Q: What does r2SCAN give for CuCoTiSe4 (Imma)?
A: The volume is 19 Å³ per atom.

Task: estimate the AM05 result for a F_i⁰ center in ordered PbCdS1.5Te0.5 (P1) (32-atom cell).
Answer: calculated widest gap near the Fermi level 0.731 eV and calculated gap between filled and empty levels 0.000 eV

Q: What does PBEsol give for the (100) surface of TaRhNiZn (I-4m2) (3.9 Å film)?
A: The density of states within about 0.2 eV of the Fermi level is 0.625 states/eV per atom.

Q: What does PBEsol give for a V_Pd⁰ center (site 1 of 3) in Pd5Au2Cu (Pbam) (32-atom cell)?
A: The density of states within about 0.4 eV of the Fermi level is 1.121 states/eV per atom.

Task: estimate the BEEF-vdW result for MgVO3 (Cmcm).
Answer: largest spin moment on one atom 0.998 μB

Q: What does LDA give for In3Se (R-3m) (remark: doubtful: it includes the strain energy of another functional's geometry)?
A: The energy of formation is -0.2 eV per atom.

Q: What does vdW-DF-cx give for ZrPd6Bi (P4/mmm)?
A: The density of states within about 0.4 eV of the Fermi level is 0.439 states/eV per atom.

Q: What does HSE06 give for N substituting for O (next to 2 Cu) in Ba2CuO3 (Immm) (1 in 15)?
A: The density of states within about 0.4 eV of the Fermi level is 0.010 states/eV per atom.